Formula & System & Method & Remark & ΔE_seg of the lowest-energy segregation site vs. the most stable bulk Ir site (negative = favourable) [eV] \\
\hline
F at the Σ9 (221)[1-10] symmetric tilt grain boundary in fcc Ir & 1.13 solute atoms per nm² & r²SCAN & this method missed its lab check & -1.78 \\